Calculated properties

| compound | space group | system | method | remark | result |
|---|---|---|---|---|---|
| Sn–O bond cleavage in Sn(OH)3-OSn(OH)3 (a cluster model of SnO2) by NH3 in aqueous solution | - | with 3 extra explicit water molecules and 1 M etchant, route where the new group first attaches to the metal | PBE0-D3(BJ)/SMD//B3LYP-D4 | this method missed its lab check; the metal has fewer neighbors than in many solids, so may react far more easily than its film; the metal may hold too few waters; ωB97M-V's barriers on metals are below measured ones; forms with a further bridge, which can be much lower, were left out | Gibbs energy of activation at 25 °C taken as the largest increase from the reactants or any preceding minimum 52.6 kJ/mol; log10 of the Eyring rate constant per bond (s⁻¹) at 25 °C and 1 M etchant 3.6 |
| gaseous Ir(CO)3 | - | name: tricarbonyliridium | binary-encounter-Bethe (BEB) theory on Hartree-Fock orbitals with an ωB97M-V threshold | not checked against measurements; Hartree-Fock's electronic state may differ from DFT's | total electron-impact ionization cross section at the peak 13.1 Å²; electron energy at the peak of the ionisation cross section 88 eV |
| tetragonal (P42/nmc) Hf0.5Zr0.5O2 with Cd on 3.12% of the cation sites and compensating vacancies on 1.56% of the O sites | - | stress-free, one quasi-random Zr16Hf15CdO63 cell | r2SCAN | not checked against measurements | theoretical electronic band gap (counting any defect levels) 4.12 eV |
| quartz (SiO2) | P3_221 | complex of H in an interstitial position and a Hf-for-Si substitution, charge -1, C1 symmetry, local vibrational mode: the 3rd highest of 4, in a phonon gap | HSE06 at r2SCAN's lattice | its lab check passed, but had no case like this | harmonic vibrational frequency (72-site supercell, single k-point) 978 cm⁻¹ |
| second intermediate in the aqueous cleavage of the Si-Ge bond of Si(OSiH3)3-GeH3 (a cluster model of SiGe under its native oxide) by OH⁻ | - | 3 further explicit waters, etchant at 1 mol/L, associative path; at this point: with the bond broken and a new group on the center | ωB97M-V/SMD//B3LYP-D4 | - | IAO partial charge of the central Si 1.94 e; partial charge on the leaving germanium from intrinsic atomic orbital analysis -0.42 e |
| splitting of chemisorbed CHCHCHC into adsorbed CHCHCC and a hydrogen adatom on Al-terminated Al3Ti(110) | - | - | optB88-vdW//rev-vdW-DF2 | the same calculation in rev-vdW-DF2 missed its lab check | Ea from the adsorbed reactant 1.02 eV |
| Si28B24N54C8H10 model of amorphous SiBCN with 8 at.% hydrogen | - | one CH4 molecule, at one cell's bottleneck, in a ring of 5 Si, 3 B, 2 C and 6 N atoms, centred 1.58 Å from the nearest atom of the undisturbed glass, closest contact H to B 1.81 Å | PBE0-D3(BJ) on r2SCAN+rVV10 geometries | not checked against measurements; the glass is a bond-switching model; for the intact gas, which may also react with the glass | permeation barrier (highest point on the lowest-barrier path through the glass, relative to the free gas) 1.47 eV; diffusion energy barrier ΔE_diff (top of the easiest pathway through the glass, with the lowest-energy site as zero) 1.88 eV |
| gas-phase reaction Ru(chd)(CO)2 + Si(OH)2(OSiH3)2 → RuH(OSi(OH)(OSiH3)2)(chd)(CO)2 | - | second reactant: a molecular model of a geminal silanol; surface modeled: silica; chd: 1,3-cyclohexadiene | ωB97X-D3(BJ) | - | Hirshfeld charge of Ru in the first reactant 0.30 e; R_H–O (reacting bond in reactant 2) 0.96 Å; H-O Mayer BO (reacting bond, reactant 2) 0.93 |
| the reactant complex of the gas-phase oxidative addition RhCl(PF3) + HCl → RhHCl2(PF3) | - | triplet | ωB97X-D3(BJ) | - | d(Cl–H) for the bond broken by the reaction 1.31 Å; Mayer bond order for the chlorine–hydrogen bond that undergoes cleavage in the reaction 0.88; r_Rh–Cl (bond formed during the reaction) 2.86 Å; Rh-Cl Mayer bond order (bond formed by the reaction) 0.26; r_Rh–H (bond formed during the reaction) 2.69 Å; Rh-H Mayer bond order (bond formed by the reaction) 0.00 |
| wurtzite AlN | P6_3mc | As-for-Al substitution, charge -1, spin 1/2, about Cs symmetry, nucleus: N with 3 Al at 1.82 to 1.83 Å, 2.49 Å from the atom with the most spin | PBEsol on HSE06 geometries | this charge is never the stable one | isotropic ¹⁴N hfcc 49.3 MHz; dipolar hyperfine coupling T of ¹⁴N (A∥ = A_iso + 2T) 9.06 MHz; CQ(¹⁴N) 0.71 MHz; spin density integrated over the atom's Voronoi cell 0.199 electrons |
| calcium- and zirconium-codoped wurtzite AlN, with 8.33% and 8.33% of cation sites occupied, respectively | - | (0001) film, in-plane biaxial strain -2%, a single quasi-random Al40Ca4Zr4N48 configuration | r2SCAN+rVV10 | - | mass density ρ 3.593 g/cm³; effective polar phonon frequency (⊥ c) 632 cm⁻¹; ω_eff,∥ of the polar phonons (∥ c) 561 cm⁻¹ |
| Si(100)-(2×1), with one H on each dimer atom | - | etch step (*Ge)(*Si)(*SiH)SiF + HF(g) + H2O(g) → (*Si)(*SiH)SiF2 + *GeH + H2O(g) (HF breaking the Si-Ge back bond, with H2O as the proton's relay; Ge in place of one of the site's Si neighbours), 1.18 nm² cell | HSE06-D3(BJ)//r2SCAN+rVV10 | not checked against measurements | pre-reaction coadsorption energy of both molecules, negative when bound -0.79 eV; reaction energy from the separated reactants to the separated products -0.50 eV; reaction energy with products still adsorbed, relative to the separated reactants -0.81 eV; product desorption energy 0.31 eV |
| [1-210] symmetric tilt grain boundary with (30-32) boundary plane in hcp Os | - | - | r2SCAN | - | largest cavity radius, center to nearest nucleus 2.15 Å |
| one V atom on free-standing graphene with a single C vacancy | - | - | rev-vdW-DF2 on r2SCAN+rVV10 geometries | not checked against measurements; leaving the opening costs more | penetration barrier through the sheet from the landing site 3.14 eV |
| single Co atom on freestanding pristine monolayer 1T-HfS2 | - | transition-state structure for through-plane migration across the sheet | r2SCAN+rVV10 | - | normal distance to the central plane of the 2D layer 0.62 Å; QTAIM charge of Co 0.27 e; Hirshfeld moment on Co 1.32 Bohr magnetons; M_tot 1 Bohr magnetons; minimum Co–S distance 2.18 Å; minimum Co–Hf distance 2.37 Å |
| gas-phase reaction BH2(NH2) → BH + NH3 | - | - | ωB97M(2)//PBE0-D3(BJ) | not checked against measurements; the saddle lies below the separated products; the program warned about an electronic state | ΔH‡ (298 K), one step 462.0 kJ/mol |
| clean Pt(111) | - | reaction Ru(tmm)(CO)3 → Ru(tmm)(CO)2* + CO* (Ru(tmm)(CO)3 = tricarbonyl(trimethylenemethane)ruthenium), in-plane cell area 1.07 nm² | rev-vdW-DF2//r2SCAN+rVV10 | not checked against measurements; its electronic state is in doubt | reaction energy from the separated reactants to the adsorbed products, with the surface annealed -3.17 eV |
| H2_ads + F_ads -> HF_ads + H_ads on RuAl(100) (Al-terminated) | - | - | r2SCAN+rVV10//rev-vdW-DF2 | the same calculation in rev-vdW-DF2 missed its lab check; the top lies below the separated reactants or products | barrier height from the separately adsorbed reactants 1.47 eV |
| OH⁻-mediated Si–Ge bond scission in the SiGe model cluster SiF3-GeH3 in water | - | 3 additional explicit water molecules, 1 M etchant, associative mechanism | r2SCAN-D4/SMD//B3LYP-D4 | this method missed its lab check | relative Gibbs energy of the pre-reactive complex (25 °C, separated reactants as zero) 29.9 kJ/mol; Gibbs energy change from the separated reactants to the first intermediate (adduct) at 25 °C 5.7 kJ/mol; ΔG(separated reactants → adduct Int2) at 25 °C -66.3 kJ/mol; free energy of the third transition state (Si-Ge bond breaking) with respect to the isolated reactants at 25 °C -19.5 kJ/mol; ΔG(INT3) vs. separated reactants (bond broken, new group on the center, 25 °C) -42.5 kJ/mol; Gibbs energy of the fourth intermediate relative to the separated reactants (with the bond broken and a new group on the center, 25 °C) -45.8 kJ/mol |
| reaction Ru(cymene)(tmm)(g) + 7/2 chd(g) → Ru(s) + 35/6 C6H6(g) + 13/2 H2(g) | - | chd: 1,3-cyclohexadiene, cymene: p-cymene, tmm: trimethylenemethane | r2SCAN+rVV10//rev-vdW-DF2 | this method missed its lab check, putting depositions too far uphill | electronic energy change of the reaction, ΔE 0.44 eV; reaction Gibbs energy at 200 °C with all gaseous species at partial pressures of 1 bar -5.40 eV; reaction Gibbs energy at 300 °C with all gaseous species at partial pressures of 1 bar -6.34 eV; reaction Gibbs energy at 400 °C with all gaseous species at partial pressures of 1 bar -7.29 eV |
| gaseous NH3 | - | name: ammonia | r2SCAN-D4//ωB97X-D3(BJ) | this method's mean absolute error is over its lab check's limit | IE_v 10.70 eV |
| hexagonal GaN | - | Zn in an interstitial position, defect charge +2, conc. 1E20 cm-3, w/o free-carrier scattering, directional avg. | HSE06 (partly with r2SCAN force constants) + T-matrix and Boltzmann transport | the same calculation in r2SCAN missed its lab check on dopants that give free carriers; the defect's scattering is probably a little low | lattice thermal conductivity at 300 K with defect scattering from force-constant changes only (defect mass neglected) 112 W/mK |
| In-Ga-Zn oxide (amorphous, 4:1:1 metal atomic ratio) | - | 16 O atoms (those within 4 Å of the defect) at an O vacancy holding two H (charge 0; as two H on metals; the missing O was bonded to 2 In, 1 Ga and 1 Zn; nearest metals Ga at 2.0 Å, In at 2.4 Å, Zn at 2.4 Å, In at 2.5 Å and In at 3.2 Å) | r2SCAN | not checked against measurements; a learned potential made the glass | mean O 1s binding energy shift in the initial-state approximation, relative to the same atoms without the defect 0.05 eV |
| amorphous indium zinc oxide with an atomic In:Zn ratio of 1:3 | - | Zn atom (bonded to 5 O at 1.97 to 2.29 Å), pristine structure from quench run 2 | LAK on r2SCAN geometries | such values missed their lab check; a learned potential made the glass; the sign means little, as η is near 1 | ⁶⁷Zn quadrupole coupling constant (C_Q) 29.3 MHz |